Computed values

Mo5NiIr4 [P4/mmm] was studied in r2SCAN, where its magnetic polarization J equals 0.048 T and its DOS spin polarization at EF equals 13 %.
YZr2Co9 [R-3m] was studied in r2SCAN, where its magnetic polarization J equals 0.81 T and its DOS spin polarization at EF equals -51 %.
C₁₈H₂₀CuN₆O₈ [P1̄, triclinic] was studied in r2SCAN+rVV10, where its magnetic polarization J equals 0.025 T.
Ce5Zr2O12 [C2/m] was studied in r2SCAN+U, where its magnetic polarization J equals 0.16 T and its DOS spin polarization at EF equals 100 %.
Within r2SCAN+rVV10, Na2U3Se8 [C2/m] is found to have a magnetic polarization J of 0.058 T.
Within r2SCAN, Eu₂SiS₄ (europium thiosilicate) [P2₁/m, monoclinic] is found to have a magnetic polarization J of 0.98 T.
La₁₀Sn₃Te₃ [P6̄2m, hexagonal] was studied in r2SCAN, where its magnetic polarization J equals 0.070 T and its DOS spin polarization at EF equals 9 %.
Within r2SCAN, Ni₅Rh₆Zn [Immm, orthorhombic] is found to have a magnetic polarization J of 0.74 T and a DOS spin polarization at EF of -49 %.
Within r2SCAN, Zr₃Zn₂ [P4₂/mnm, tetragonal] is found to have a magnetic polarization J of 0.20 T and a DOS spin polarization at EF of -18 %.
Within r2SCAN+U+rVV10, KAgCoBr₄ [I4̄, tetragonal] is found to have a magnetic polarization J of 0.16 T.
Within r2SCAN, CoPd₂Au [P4/mmm, tetragonal] is found to have a magnetic polarization J of 0.52 T and a DOS spin polarization at EF of -66 %.
Na₂In₂IrO₆ [C2/m, monoclinic] was studied in r2SCAN, where its magnetic polarization J equals 0.081 T.
In2PaI4Cl2 [C2/m] was studied in r2SCAN+rVV10, where its magnetic polarization J equals 0.034 T.
Ti₄Mn₃Pt [Pmmm, orthorhombic] was studied in r2SCAN, where its magnetic polarization J equals 0.092 T and its DOS spin polarization at EF equals -66 %.
Sc2NpPuO8 [Cmmm] was studied in r2SCAN+U, where its magnetic polarization J equals 0.36 T.
Within r2SCAN+U, Sr2FeGeO6 [Fm-3m] is found to have a magnetic polarization J of 0.42 T and a DOS spin polarization at EF of 43 %.
Within r2SCAN+rVV10, Fe(BC₄N₄)₂·2H₂O [I4̄2d, tetragonal] is found to have a magnetic polarization J of 0.14 T.
Within r2SCAN+rVV10, C₁₄H₁₁EuN₂O₁₁ [P1̄, triclinic] is found to have a magnetic polarization J of 0.18 T.
Within r2SCAN, RbGdF4 [P4/mmm] is found to have a magnetic polarization J of 0.81 T.
Within r2SCAN+U, NaCeCl₄ [P1̄, triclinic] is found to have a magnetic polarization J of 0.071 T.
Within r2SCAN, CrMnFe₁₄ [Cmmm, orthorhombic] is found to have a magnetic polarization J of 2.23 T and a DOS spin polarization at EF of -49 %.
Within r2SCAN, V₆Cr₅Ge [Immm, orthorhombic] is found to have a magnetic polarization J of 0.045 T and a DOS spin polarization at EF of -37 %.
Within r2SCAN, LaNi₄Zn [F4̄3m, cubic] is found to have a magnetic polarization J of 0.10 T and a DOS spin polarization at EF of -48 %.
Within r2SCAN, Bi₂CuMnS₅ [Cmc2₁, orthorhombic] is found to have a magnetic polarization J of 0.23 T and a DOS spin polarization at EF of 100 %.
Cs2Tl2MnCl6 [C2/m] was studied in r2SCAN+U+rVV10, where its magnetic polarization J equals 0.16 T.
Within r2SCAN+U, CuPtF₆ [Cc, monoclinic] is found to have a magnetic polarization J of 0.12 T.
CeSbBr₆ [C2/m, monoclinic] was studied in r2SCAN+rVV10, where its magnetic polarization J equals 0.042 T.
Ba₆PdAg [R3̄, rhombohedral] was studied in r2SCAN, where its magnetic polarization J equals 0.009 T.
Measurements on FeNi (fcc, Fm-3m) find a saturation magnetisation of 1.6 T. FeNi [Pmmn, orthorhombic] was studied in r2SCAN, where its magnetic polarization J equals 1.83 T and its DOS spin polarization at EF equals -61 %.
Within r2SCAN, LaTc₂Al₂B [P4/mmm, tetragonal] is found to have a magnetic polarization J of 0.025 T and a DOS spin polarization at EF of -2 %.
Cu₅Cr₂O₁₀ [P1̄, triclinic] was studied in r2SCAN+U, where its magnetic polarization J equals 0.17 T and its DOS spin polarization at EF equals -100 %.
La₄PtGa [P2₁/m, monoclinic] was studied in r2SCAN, where its magnetic polarization J equals 0.035 T and its DOS spin polarization at EF equals 1 %.